Q: What does HSE give for V_Al near the SiO2/Al0.25Ga0.75N interface on the polar faces of Al0.25Ga0.75N (Al0.25Ga0.75N side of interface 1 (metal face (0001), against SiO2), 5.9 Å deep, coordinated by 4 N) (remark: one site in one model; the defect moves or rebonds away from this site; includes a wider rearrangement of the stack; not converged with the cell's size; an unsure charge correction; this method missed its lab check)?
A: The vertical level above valence band of Al0.25Ga0.75N (charge +4 to +3) is 0.95 eV, the relaxation energy after the vertical transition (charge +4 to +3) is 0.75 eV, the vertical level above valence band of Al0.25Ga0.75N (charge +3 to +4) is -0.56 eV, the relaxation energy after the vertical transition (charge +3 to +4) is 0.76 eV and the mass-weighted displacement ΔQ between the charge states (+4/+3) is 2.0 amu^½ Å.